| Crystal | Space group | System | Functional | Result |
|---|---|---|---|---|
| Sc$_3$Ge$_7$ | Cmmm | - | r²SCAN | elastic shear modulus 47 GPa; Young's modulus E 119 GPa |
| Ta$_3$AlC$_2$ | P6$_3$/mmc | dilute-limit Ba incorporation | r²SCAN | enthalpy of dissolution per Ba atom 5.66 eV; dissolution energy of barium at saturation 5.86 eV; change in crystal volume on incorporating a single barium impurity 14.4 Å^3 |